pristine Ru(0001), HfI4 adsorbed on a full inhibitor layer of bis(dimethylamino)dimethylsilane (bound by SiMe2(NMe2)2 → SiC6H17N2* + ½ H2; 1.9 per nm²), 1.57 nm² surface unit cell, gas-phase pressure of 10 Pa; transition-state theory on optB88-vdW//r²SCAN+rVV10 (remark: not checked against measurements; it binds more strongly between the inhibitors; with estimated vibrations); log₁₀ of the equilibrium fractional surface coverage of the undissociated molecule at 250 °C, reactions excluded: -8.9
pristine W(110), methoxo(methyl)bis(methylcyclopentadienyl)hafnium adsorbed on a full inhibitor layer of (dimethylamino)trimethylsilane (bound by SiMe3(NMe2) → SiC5H14N* + ½ H2; 2.0 per nm²), less one molecule per cell,, 1.48 nm² surface unit cell, gas-phase pressure of 10 Pa; transition-state theory on optB88-vdW//r²SCAN+rVV10 (remark: not checked against measurements; with estimated vibrations); log₁₀ of the equilibrium fractional surface coverage of the undissociated molecule at 250 °C, reactions excluded: -1.0
a-SiO2 (4.1 OH/nm²), (2,4-dimethylpentadienyl)(ethylcyclopentadienyl)ruthenium adsorbed on a full inhibitor layer of (dimethylamino)trimethylsilane (bound by SiMe3(NMe2) + H* → SiC3H9* + C2H7N; 2.8 per nm²), less one molecule per cell,, 1.45 nm² surface unit cell, gas-phase pressure of 10 Pa; transition-state theory on r²SCAN+rVV10 (remark: not checked against measurements; one patch of a glass that a learned potential made; the slab has a lower form; with estimated vibrations); log₁₀ of the equilibrium fractional surface coverage of the undissociated molecule at 250 °C, reactions excluded: -8.4
bare amorphous HfO2, RuO4 adsorbed, 1.19 nm² cell, gas at 10 Pa; transition-state theory on rev-vdW-DF2//r²SCAN+rVV10 (remark: this method missed its lab check on desorption; one patch of a glass that a learned potential made); log₁₀ of the equilibrium fractional surface coverage of the undissociated molecule at 250 °C, reactions excluded: -2.6
pristine Mo(110), bis(ethylbenzene)molybdenum adsorbed on a full inhibitor layer of aniline (bound by aniline → C6H6N* + ½ H2; 2.6 per nm²), less one molecule per cell,, 1.54 nm² surface unit cell, gas-phase pressure of 10 Pa; transition-state theory on optB88-vdW//r²SCAN+rVV10 (remark: not checked against measurements; a structure isn't fully relaxed; with estimated vibrations); log₁₀ of the equilibrium fractional surface coverage of the undissociated molecule at 250 °C, reactions excluded: -0.3
bare TiSi2(001) in the C54 phase, trichloro(cyclopentadienyl)hafnium adsorbed, 1.57 nm² surface unit cell, gas-phase pressure of 10 Pa; transition-state theory on r²SCAN+rVV10 (remark: not checked against measurements; includes a rearrangement of the surface; the slab has a lower form); log₁₀ of the equilibrium fractional surface coverage of the undissociated molecule at 250 °C, reactions excluded: 0.0
amorphous Si3N4 with 4.3×10¹⁴ cm⁻² NH2 and 4.3×10¹⁴ cm⁻² NH, bis(cyclopentadienyl)dimethylhafnium adsorbed on a full inhibitor layer of acetic acid (bound by AcOH + NH2* → C2H3O2* + NH3; 4.3 per nm²), 1.16 nm² surface unit cell, gas-phase pressure of 10 Pa; transition-state theory on optB88-vdW//r²SCAN+rVV10 (remark: not checked against measurements; one patch of a glass that a learned potential made; the slab has a lower form; with estimated vibrations); log₁₀ of the equilibrium fractional surface coverage of the undissociated molecule at 250 °C, reactions excluded: -4.4
a-Al2O3 (7.2 OH/nm²), bis(ethylcyclopentadienyl)ruthenium adsorbed on a full inhibitor layer of ethanol (bound by EtOH + OH* → C2H5O* + H2O; 5.4 per nm²), less one molecule per cell,, 1.11 nm² surface unit cell, gas-phase pressure of 10 Pa; transition-state theory on ωB97M-V//r²SCAN+rVV10 (remark: not checked against measurements; one patch of a glass that a learned potential made; the slab has a lower form; with estimated vibrations); log₁₀ of the equilibrium fractional surface coverage of the undissociated molecule at 250 °C, reactions excluded: -5.7
Cu2O(100) with 5.6 bridging OH/nm² (model of native copper oxide), bis(cyclopentadienyl)dimethylhafnium adsorbed, 1.43 nm² surface unit cell, gas-phase pressure of 10 Pa; transition-state theory on rev-vdW-DF2//r²SCAN+rVV10 (remark: not checked against measurements); log₁₀ of the equilibrium fractional surface coverage of the undissociated molecule at 250 °C, reactions excluded: -7.2
OH-terminated a-WO3 (4.1 OH/nm²) as a model for tungsten native oxide, 3-hexyne adsorbed, 1.46 nm² surface unit cell, gas-phase pressure of 10 Pa; transition-state theory on rev-vdW-DF2//r²SCAN+rVV10 (remark: not checked against measurements; one patch of a glass that a learned potential made); log₁₀ of the equilibrium fractional surface coverage of the undissociated molecule at 250 °C, reactions excluded: -5.6
monoclinic ZrO2(-111), hydroxylated (4.5 bridging OH per nm²), MoOF4 adsorbed, 1.33 nm² surface unit cell, gas-phase pressure of 10 Pa; transition-state theory on HSE06-D3(BJ)//r²SCAN+rVV10 (remark: not checked against measurements; includes a rearrangement of the surface); log₁₀ of the equilibrium fractional surface coverage of the undissociated molecule at 250 °C, reactions excluded: 0.0
pristine Pt(111), Mo(CO)6 adsorbed, 1.07 nm² surface unit cell, gas-phase pressure of 10 Pa; transition-state theory on rev-vdW-DF2//r²SCAN+rVV10 (remark: this method missed its lab check on desorption; a lower, reacted state exists; its electronic state is in doubt); log₁₀ of the equilibrium fractional surface coverage of the undissociated molecule at 250 °C, reactions excluded: 0.0